| crystal | symmetry | case | observed | method | result |
|---|---|---|---|---|---|
| HfTa₂C₃ | Immm | - | - | r2SCAN, with independent particles | film extinction coefficient at 193 nm 2.13; film RI at 193 nm 2.09; thickness for OD 3 at 193 nm 49 nm |
| Se₅S | C2 | temperature: 300 | - | r2SCAN+rVV10 | κ_L along the highest-κ direction at 300 K (r2SCAN, BTE) 2.97 W/(m·K); directionally averaged lattice thermal conductivity κ_l at 300 K for a monoisotopic composition (Peierls–Boltzmann equation, r2SCAN) 1.50 W/(m·K); four-phonon contribution to the total scattering rate of heat-carrying phonons at 300 K (BTE, r2SCAN) 10.0 %; phonon mean free path at 50% cumulative lattice thermal conductivity at 300 K (BTE, r2SCAN) 10.2 nm; phononic thermal conductivity κ_ph parallel to the crystallographic a axis at 300 K from the BTE at the r2SCAN level 0.80 W/(m·K); phonon thermal conductivity along b at 300 K from r²SCAN Boltzmann transport calculations 0.70 W/(m·K) |
| CdAsP | Pna21 | - | - | r2SCAN+rVV10 | B_0 58 GPa |
| In₂Al₃BiSb₄ | R3m | wavelength: 980, thickness: 1000, diameter: 20, bias: 1, gap: HSE06, bands: hse06 | - | HSE06, with r2SCAN's spin-orbit correction | theoretical photodiode band gap 0.78 eV |
| ordered In₀.₂₅Ga₀.₇₅As | P4̄3m | - | - | r2SCAN+rVV10 | magnetic moment per atom 0.00 μB per atom |
| ScZrN2 | P63/mmc | - | - | GGA-PBEsol | B_0 239 GPa |
| tetragonal YOCl | P4/nmm | temperature: 300 | - | HSE | maximum directional lattice thermal conductivity κ_lat at T = 300 K (BTE with HSE06 force constants) 5.51 W/(m·K); directionally averaged lattice thermal conductivity κ_L of the isotopically pure crystal at 300 K from the HSE06 phonon BTE 4.11 W/(m·K); proportion of heat-carrying phonon scattering due to 4-phonon interactions at 300 K (Peierls-Boltzmann equation, HSE06 hybrid functional) 13.5 %; Λ at κ_cum/κ_L = 0.5 (HSE06 phonon BTE, 300 K) 4.0 nm; BTE-calculated a-axis lattice thermal conductivity κ_L at T = 300 K at the HSE06 level 5.51 W/(m·K); HSE06 phonon thermal conductivity in the b direction at 300 K from Boltzmann transport theory 5.51 W/(m·K) |
| BeGeTeO₆ | P4₂nm | - | - | r²SCAN | E_form -1.62 eV atom⁻¹ |
| chrysoberyl (BeAl₂O₄) | - | temperature: 300, grain: 20 | thermal conductivity 0.23 W/(cm K) (olivine, single crystal) | Boltzmann equation in the hybrid HSE06 | mean phonon thermal conductivity at 300 K from Boltzmann transport with the HSE06 hybrid functional 28.66 W/(m·K); lowest directional lattice thermal conductivity at 300 K from the Boltzmann transport equation with HSE06 20.63 W/(m·K); κ_L,max/κ_L,min at 300 K (HSE06, BTE) 1.69; avg. phonon linewidth/frequency (300 K, BTE, HSE06) 0.64 %; relative weight of the Wigner coherence term in κ_lat at 300 K (BTE with the HSE06 hybrid functional) 2.60 %; HSE06 mean lattice thermal conductivity κ_lat at 300 K including boundary scattering in 20 nm grains 9.8 W/(m·K) |
| ordered Sr₀.₅Ca₀.₅In₂SbAs | P3̄m1 | - | - | HSE06+D3 | E_form -0.61 eV atom⁻¹ |
| Cs₂MnAl(CN)₆ | Fm3̄m | - | - | r2SCAN+rVV10 | magnetic moment per atom 0.00 μB per atom |
| CaCuPt2O6 | Cmmm | temperature: 300 | - | r2SCAN+U | four-phonon scattering fraction for heat-carrying modes at 300 K from the Boltzmann transport equation with r2SCAN+U 5.0 %; r2SCAN+U BTE phonon MFP at 50% thermal conductivity accumulation at 300 K 130.6 nm |